| Formula | Symmetry | Case | Functional | Result |
|---|---|---|---|---|
| monoclinic Fe8Al2Si | C2/m, No. 12 | - | PET-OMat-S (machine-learned potential) | average volume per atom 11.6 Å³/atom |
| ThCr2Si2-type TbFe2Ge2 | - | (100) facet, 7.9 Å film | PBEsol+DMFT | largest paramagnetic-state d-shell local moment at long times 1.624 μ_B; highest instantaneous on-site magnetic moment of the d electrons 2.185 μ_B |